{"formula": "Y- and Cl-doped o-Hf0.5Zr0.5O2 (Pca2₁), Y on 6.25% of cation sites and Cl on 3.12% of anion sites", "case": "0 GPa, Hf15Zr15Y2O62Cl2 quasirandom supercell, single configuration", "xc": "r2SCAN+rVV10", "Q_Bader(Y), mean [e]": 2.26, "Q_Bader(Hf), mean [e]": 2.72, "Q_Bader(Zr), mean [e]": 2.68, "Q_Bader(O), mean [e]": -1.36, "Q_Bader(Cl), mean [e]": -0.69}
{"formula": "Pca2₁ HfO2 with 6.25% Y on cation sites, compensated by vacancies on 1.56% of O sites", "case": "epitaxial constraint: polar phase (001), biaxial strain -3%, orientation of lowest energy for this phase, 1 SQS, Hf30Y2O63", "xc": "r2SCAN+rVV10", "Q_Bader(Y), mean [e]": 2.23, "Q_Bader(Hf), mean [e]": 2.72, "Q_Bader(O), mean [e]": -1.37}
{"formula": "antipolar Pbca Hf0.5Zr0.5O2 co-doped with 3.12% Y on the cation sublattice and 1.56% F on the anion sublattice", "case": "0 GPa, Zr16Hf15YO63F quasirandom supercell, single configuration", "xc": "r2SCAN+rVV10", "Q_Bader(Y), mean [e]": 2.26, "Q_Bader(Hf), mean [e]": 2.73, "Q_Bader(Zr), mean [e]": 2.69, "Q_Bader(O), mean [e]": -1.36, "Q_Bader(F), mean [e]": -0.82}
{"formula": "antipolar Pbca HfO2:Y (Y on 12.5% of cation sites, compensating O vacancies on 3.12% of O sites), adjacent cation planes normal to c of the polar phase filled with dopant in turn", "case": "Hf28Y4O62 periodic cell, no epitaxial constraint, relaxed lattice", "xc": "r2SCAN+rVV10", "Q_Bader(Y), mean [e]": 2.25, "Q_Bader(Hf), mean [e]": 2.72, "Q_Bader(O), mean [e]": -1.37}